formula	symmetry	system	method	result
tetragonal barium neodymium copper oxide Ba2NdCu3O6	P4/mmm, #123	-	r2SCAN	volume 15 Å³ per atom
trigonal sodium hexafluoroplumbate(IV)	P-31m, #162	-	r2SCAN+rVV10	volume 14 Å³ per atom
tetragonal thorium manganese germanide ThMnGe	P4/nmm, #129	-	r2SCAN	formation energy from the elements -0.6 eV per atom
hexagonal W-Be compound WBe71	P-62m, #189	-	r2SCAN	formation energy from the elements 0.0 eV per atom
hexagonal radium platinum hydride Ra2Pt2H	P-6m2, #187	-	r2SCAN	theoretical density 9.71 g/cm3; cohesive energy per atom 4.01 eV per atom; D(E_F) 0.364 per eV per atom
monoclinic thallium indium chloride TlInCl6	C2/m, #12	-	r2SCAN+rVV10	magnetization M 0.0 μB/atom
orthorhombic NaMoO2(PO4)	Fddd, #70	compare: structure	PBEsol against the same structure	PBEsol total energy minus that of the lower structure in the attempt's report 22 meV atom⁻¹
CuI–CuBr mixed crystal with 20% CuBr and Li impurities at a density of 10^15 cm⁻³ (growth conditions: 180 °C, anion share 0.72)	-	-	VASP (PBEsol with hybrid band edges)	log10 of the p-type carrier density in 1/cm³ 18.22; acceptor ionization energy 0.167 eV